When S substituting for Al at the Σ5 (210)[001] symmetric tilt grain boundary in L12 Al3Sc (substituting for Al 2.9 Å from the boundary plane, one solute atom per 1.12 nm²) is calculated with DFT (r2SCAN) (remark: not checked against measurements), the segregation energy relative to a substitutional site in bulk Al₃Sc (negative = favorable segregation) is -0.32 eV.